First-principles data

Task: estimate the r2SCAN + SOC result for Sn2SiSe4 [P21/m].
Answer: valence-band spin splitting Δ_v 0.00 meV, valence-band spin-splitting strength α_v 0.00 eV Å, spin-orbit-induced spin splitting in the conduction band 0.00 meV and conduction-band spin-splitting coefficient α 0.00 eV Å